First-principles data

Formula  Space group  Method  Result
K2PS5  P-1, no. 2  r2SCAN+rVV10  elastic constant (C11) 34.4 GPa; elastic constant (C12) 10.2 GPa; elastic constant (C13) 12.7 GPa; elastic constant (C22) 24.8 GPa; elastic constant (C23) 14.4 GPa; elastic constant (C33) 30.3 GPa
C12H9ClN2O4  P-1  r2SCAN+rVV10  elastic constant (C45) -1.0 GPa; elastic constant (C46) -2.2 GPa; elastic constant (C56) -1.8 GPa
Cu2Mn(AsO4)2  P-1, no. 2  r2SCAN+U  elastic constant (C11) 159 GPa; elastic constant (C12) 82.8 GPa; elastic constant (C13) 64.9 GPa; elastic constant (C22) 118 GPa; elastic constant (C23) 70.0 GPa; elastic constant (C33) 231 GPa
FeNbSe2  P21/c  r2SCAN+rVV10  elastic constant (C11) 50.4 GPa; elastic constant (C12) 16.1 GPa; elastic constant (C13) 39.0 GPa; elastic constant (C22) 122 GPa; elastic constant (C23) 20.6 GPa; elastic constant (C33) 120 GPa
Ca2LaMoO6  P-1  r2SCAN+U  elastic constant (C11) 227 GPa; elastic constant (C12) 112 GPa; elastic constant (C13) 79.2 GPa; elastic constant (C22) 203 GPa; elastic constant (C23) 80.6 GPa; elastic constant (C33) 156 GPa
BaAu2Ge (barium gold germanide)  I-4m2, no. 119  DFT (r2SCAN)  elastic constant (C11) 106 GPa; elastic constant (C12) 26.0 GPa; elastic constant (C13) 41.8 GPa; elastic constant (C33) 106 GPa; elastic constant (C44) 9.7 GPa; elastic constant (C66) 9.1 GPa
Na2AuAs (sodium gold arsenide)  Cmcm, no. 63  DFT (r2SCAN)  elastic constant (C44) 30.9 GPa; elastic constant (C55) 8.1 GPa; elastic constant (C66) 13.8 GPa
BaSrPd4Si2  P-6m2  DFT (r2SCAN)  elastic constant (C11) 129 GPa; elastic constant (C12) 79.0 GPa; elastic constant (C13) 43.0 GPa; elastic constant (C33) 99.8 GPa; elastic constant (C44) 16.2 GPa
Ba-Mg compound BaMg5  P6/mmm, no. 191  DFT (r2SCAN)  elastic constant (C11) 49.7 GPa; elastic constant (C12) 19.5 GPa; elastic constant (C13) 13.6 GPa; elastic constant (C33) 70.2 GPa; elastic constant (C44) 23.3 GPa
Ba-Pt-Bi compound Ba3Pt2Bi4  C2/m, no. 12  r2SCAN+rVV10  elastic constant (C11) 64.2 GPa; elastic constant (C12) 40.5 GPa; elastic constant (C13) 27.3 GPa; elastic constant (C22) 103 GPa; elastic constant (C23) 30.9 GPa; elastic constant (C33) 79.7 GPa
C12H16Br2N2Na2O7S2  C2, no. 5  r2SCAN+rVV10  elastic constant (C44) 10.8 GPa; elastic constant (C55) 9.0 GPa; elastic constant (C66) 4.9 GPa; elastic constant (C15) -1.1 GPa; elastic constant (C25) -6.0 GPa; elastic constant (C35) -8.2 GPa
MgHgSe2  Pmn21  r2SCAN+rVV10  elastic constant (C44) 11.4 GPa; elastic constant (C55) 12.9 GPa; elastic constant (C66) 13.7 GPa